{"compound": "IrRh5Ti2", "space_group": "Pbam", "system": "193Ir Mössbauer spectroscopy", "method": "r²SCAN", "chemical isomer shift of Ir relative to iridium metal [mm/s]": 1.17}
{"compound": "IrSrO3", "space_group": "Cmcm", "system": "193Ir Mössbauer spectroscopy", "method": "r²SCAN", "chemical isomer shift of Ir relative to iridium metal [mm/s]": -0.84}
{"compound": "Ga3IrZr3", "space_group": "Cmcm", "system": "193Ir Mössbauer spectroscopy", "method": "r²SCAN", "chemical isomer shift of Ir relative to iridium metal [mm/s]": 0.45}
{"compound": "CaScTiIr2", "space_group": "I-4m2", "system": "193Ir Mössbauer spectrum", "method": "r²SCAN", "chemical isomer shift of Ir relative to iridium metal [mm/s]": 2.80}
{"compound": "RuIr2", "space_group": "P-3m1", "system": "193Ir Mössbauer spectrum", "method": "r²SCAN", "chemical isomer shift of Ir relative to iridium metal [mm/s]": 0.37}
{"compound": "PtIrNiTa", "space_group": "I-4m2", "system": "193Ir Mössbauer spectroscopy", "method": "r²SCAN", "chemical isomer shift of Ir relative to iridium metal [mm/s]": 0.58}
{"compound": "IrAgF6", "space_group": "C2/m", "system": "193Ir Mössbauer spectroscopy", "method": "r²SCAN", "chemical isomer shift of Ir relative to iridium metal [mm/s]": -0.71}
{"compound": "In2Ir2RhY3Ge", "space_group": "Amm2", "system": "193Ir Mössbauer spectroscopy", "method": "r²SCAN", "chemical isomer shift of Ir relative to iridium metal [mm/s]": 1.33}
{"compound": "IrRb4O6", "space_group": "R-3c", "system": "193Ir Mössbauer spectroscopy", "method": "r²SCAN", "chemical isomer shift of Ir relative to iridium metal [mm/s]": 2.25}
{"compound": "GaIr3Ca2", "space_group": "R-3m", "system": "193Ir Mössbauer spectroscopy", "method": "r²SCAN", "chemical isomer shift of Ir relative to iridium metal [mm/s]": 0.65}
{"compound": "IrCaN", "space_group": "P42/mmc", "system": "193Ir Mössbauer spectroscopy", "method": "r²SCAN", "chemical isomer shift of Ir relative to iridium metal [mm/s]": 1.68}
{"compound": "IrRuO4", "space_group": "I41md", "system": "193Ir Mössbauer spectroscopy", "method": "r²SCAN", "chemical isomer shift of Ir relative to iridium metal [mm/s]": -0.80}